- VMn$_2$Co$_3$Ge$_3$ in Pnma, (100) surface: r²SCAN specific surface energy 1.61 J/m2
- NaCuPt$_2$O$_6$ in Cmmm: r2SCAN+U computed VBM–CBM gap 0.00 eV
- CoAuO$_2$ in Pna2$_1$: r2SCAN+U magnetic moment 0.00 μB per atom
- BaAs2O6 in P-31m: HSE computed VBM–CBM gap 5.58 eV
- La$_9$BiP$_6$S$_2$ in P$\bar{3}$m1: r2SCAN, with independent particles imaginary part of the film's refractive index at 193 nm 1.98, index of refraction of the film at 193 nm 1.98, thickness needed to block 193 nm light to OD 3 53 nm
- magnesium tetraboride (MgB$_4$) in Pnma: a fit to the RPA's screening (on r2SCAN's bands) reciprocal screening length 1.37 Å⁻¹
- Pb$_6$ZrO$_8$ in P2$_1$/c, (100) surface: r²SCAN specific surface energy 0.04 J/m2
- CsGaP2 in Cmme: perturbation theory (r2SCAN) ion-clamped dielectric constant passed to AMSET 7.0
- orthorhombic ruthenium ditelluride: Boltzmann transport with scattering in proportion to the density of states (r2SCAN's bands fitted to HSE06's, with spin-orbit coupling) S (n-type, 10²¹ cm⁻³, 600 K, 1/τ ∝ DOS) -70 uV/K, Seebeck coefficient at 600 K and a hole concentration of 10²¹ cm⁻³ with a scattering rate proportional to the density of states -13 uV/K
- Cs$_2$Mg$_8$Te$_9$ in Pm$\bar{3}$m: r2SCAN+rVV10 formation enthalpy -1.07 eV atom⁻¹
- CaLaSiI$_3$ in P$\bar{3}$m1: r²SCAN bulk modulus B 13 GPa
- InAl$_4$Bi$_2$Sb$_3$ in R3m: r2SCAN+rVV10 magnetic moment 0.00 μB per atom